Compound	Case	Theory	Remark	¹³C Fermi contact term a [MHz]	Anisotropic ¹³C HFC A_aniso (A∥ = A_iso + 2A_aniso) [MHz]
diamond (C)	substitutional Ge dopant neighboring a substitutional O dopant (Ge_C–O_C), charge -1, spin 1/2, about C1 symmetry, nucleus: C with 1 O at 1.31 Å and 3 C at 1.50 to 1.53 Å, 3.03 Å from the atom with the most spin	r²SCAN on HSE06 geometries	in a test radical the isotropic part was over 25% off the all-electron value	29.6	4.80